Computed values

[PBEsol interface line-up with HSE06 oxide band edges] TaC/HfO2 (2.5 nm)/SiO2 (0.5 nm) with 3 N in the oxygen plane and 1 Mo in the contact plane: effective work function = 4.24 eV
[PBEsol interface lineup with HSE06 oxide band edges] WC gate on 1.4 nm HfO2 with a 0.7 nm SiO2 interfacial layer and 3 N in the oxygen plane: effective work function = 4.33 eV